First-principles data

| formula | symmetry | theory | remark | result |
|---|---|---|---|---|
| (123)-oriented Cu2MgSnTe4 surface | I-4, no. 82 | DFT (r2SCAN) | may be polar | specific surface energy 0.41 J m-2 |
| Zr2Mn3Ni | R-3m, no. 166 | DFT (r2SCAN) | - | D_calc 7.03 g/cc; energy above the convex hull of competing phases 0 meV atom⁻¹; cohesive energy per atom 4.53 eV atom⁻¹; density of states at the Fermi level 0.55 per eV per atom |